First-principles data

one adsorbed Ni atom on an V(110) substrate; RPBE (remark: the same calculation in r2SCAN+rVV10 missed its lab check on metal adatoms; the slab's magnetism may be an artefact); ΔE_ads from the free atom (negative = exothermic) -4.378 eV
single Ru adatom on monolayer h-BN under 3% of biaxial tension; DFT-PBEsol (remark: the same calculation in r2SCAN+rVV10 missed its lab check on metal adatoms); ΔE_ads from the free atom (negative = exothermic) -1.932 eV
single Co adatom on the Cu(100) surface whose outermost layer is one-quarter Pd; RPBE (remark: the same calculation in r2SCAN+rVV10 missed its lab check on metal adatoms; the added element's arrangement is assumed); ΔE_ads from the free atom (negative = exothermic) -2.637 eV
single Ag adatom on clean RuO2(110); rev-vdW-DF2 (remark: the same calculation in r2SCAN+rVV10 missed its lab check on metal adatoms); ΔE_ads from the free atom (negative = exothermic) -1.627 eV